- ordered Ge₀.₃Si₀.₇ (space group Imm2, orthorhombic): DFT-r2SCAN mean electron mass 0.25 m_e